| compound | symmetry | method | remark | CBM effective mass [mₑ] |
|---|---|---|---|---|
| magnesium mercury zinc sulfide (MgHg2ZnS4) | No. 156 | MS-PBEl | - | 0.11 |
| Ga4GeO4 | No. 82 | SCAN+rVV10 | - | 0.15 |
| Mg4CdSSe4 | Imm2 | PBEsol+D3(BJ) | - | 0.18 |
| Zn3Al2O6 | R3m | DFT-r2SCAN | - | 0.33 |
| rubidium lithium indium chloride (RbLi2InCl6) | No. 148 | r²SCAN+D3(BJ)-ATM | - | 0.88 |
| cesium sodium silver fluoride (Cs2Na3AgF6) | No. 5 | PBEsol+D3(BJ) | - | 0.55 |
| Br2I2ORbTa | No. 5 | r²SCAN+D3(BJ) | doubtful | 1.26 |
| rubidium cesium phosphide (RbCs2P) | No. 225 | TASK | - | 0.51 |
| K2SiH6 (potassium hexahydridosilicate) | No. 164 | DFT (LDA) | - | 0.42 |
| magnesium cadmium sulfide (Mg4CdS5) | No. 160 | TM | - | 0.27 |
| magnesium lead tin sulfide (MgPb3SnS5) | No. 160 | DFT-r2SCAN | - | 0.28 |
| AsCaClO2 | No. 11 | DFT (LDA) | - | 0.73 |
| barium strontium oxide (BaSr2O3) | No. 71 | DFT-r2SCAN | - | 0.62 |
| scandium indium aluminum nitride (Sc2InAlN4) | No. 10 | WC | - | 0.50 |
| lithium tantalum osmium silicide (LiTaOsSi) | No. 216 | DFT-r2SCAN | - | 0.33 |
| ScIn3AlN5 | R3m | DFT-r2SCAN | - | 0.16 |
| lanthanum yttrium selenide (LaYSe4) | No. 12 | MS1 | - | 0.61 |
| barium copper yttrium selenide (BaCuYSe3) | No. 11 | DFT-r2SCAN | - | 0.53 |
| Cs2SCl6 | Fm-3m | SCAN | - | 0.68 |
| AlCuInLiSTe3 | No. 1 | vdW-DF2 | - | 0.14 |
| Sn2Ta3SbO12 | P1 | DFT-HSE06 | - | 0.85 |
| Ag3AsK3P | No. 160 | r²SCAN+D4 | - | 0.29 |
| Al3AsInSb3 | No. 38 | mBJ | - | 0.11 |
| Al7P4Sb3 | R3m | DFT-r2SCAN | - | 0.37 |